Formula & Space group & Theory & Result & measured \\
\hline
BaCl6LaNa & P3 & DFT-r2SCAN & E_f -2.69 eV per atom & - \\
tricopper silicide (Cu3Si) & Cmmm & DFT-r2SCAN & volume 11.7 A^3/atom & - \\
AgCl6Cs2Y & Fm-3m & DFT-r2SCAN & volumetric mass density 3.652 g/cm^3; mean nearest-neighbor separation 2.869 Å; unit-cell edge length a 10.71 Å; average Y-site bond length (6 nearest neighbors) 2.627 Å & a = 10.698 Å (cubic elpasolite (K2NaAlF6 type)) \\
LaMnO6Sb & P312 & MACE-MPA-0 (machine-learned potential) & volume 13.5 A^3/atom & - \\